Computed values

Crystal & Space group & Case & Theory & Remark & Surface energy [J/m2] \\
\hline
LiScO$_2$ & P4$_1$2$_1$2 & (001) facet, 6.6 Å slab & rigid-ion Morse (force field) & - & 1.32 \\
Al5P2As3 & I-4m2 & (100) surface, 5.9 Å film & LDA & doubtful: it includes the strain energy of another functional's geometry & 1.05 \\
CoB & Cmcm & (010) surface, 3.6 Å film & SevenNet-l3i5 (machine-learned potential) & - & 2.23 \\
LaPd2As2 & I4/mmm & (100) surface, 4.3 Å film & WC & doubtful: it includes the strain energy of another functional's geometry & 1.11 \\
Li$_4$PCl & R$\bar{3}$m & (11$\bar{2}$0) facet, 4.2 Å slab & MACE-MPA-0+D3(BJ) (machine-learned potential) & - & 0.67 \\
MgSnN2 & R3m & (11-20) surface, 3.4 Å film & r2SCAN+rVV10 & doubtful: it includes the strain energy of another functional's geometry & 1.45 \\
ordered AlSb$_{0.5}$P$_{0.5}$ & R3m & (11$\bar{2}$0) facet, 8.2 Å slab & r2SCAN & doubtful: it includes the strain energy of another functional's geometry & 0.65 \\
TiSi & Cmmm & (010) facet, 12.3 Å slab & PET-OMat-S (machine-learned potential) & - & 1.03 \\
α-cristobalite GeO2 & P41212 & (001) surface, 9.1 Å film & MACE-MPA-0 (machine-learned potential) & - & 1.34 \\
rock-salt SnTe & Fm-3m & (001) surface, 15.7 Å film & PBEsol & - & 0.25 \\
LiSbTe$_2$ & R$\bar{3}$m & (11$\bar{2}$0) facet, 6.4 Å slab & PET-OMAD-S (machine-learned potential) & - & 0.54 \\
Co$_2$AgCu$_4$ & C2/m & (100) facet, 15.8 Å slab & PBE & - & 1.70 \\
RuVO$_4$ & P2$_1$/c & (010) facet, 9.5 Å slab & r2SCAN & doubtful: it includes the strain energy of another functional's geometry & 1.02 \\
α-MoSi$_2$ & I4/mmm & (001) facet, 3.9 Å slab & LDA & doubtful: it includes the strain energy of another functional's geometry & 2.58 \\
ordered In$_{0.2}$Ga$_{0.4}$Al$_{0.4}$As & I$\bar{4}$m2 & (100) facet, 6.1 Å slab & PBEsol & - & 0.74 \\
ordered Zr$_{0.25}$Hf$_{0.75}$O$_2$ & Cmmm & (100) facet, 10.3 Å slab & revPBE & doubtful: it includes the strain energy of another functional's geometry & 0.96 \\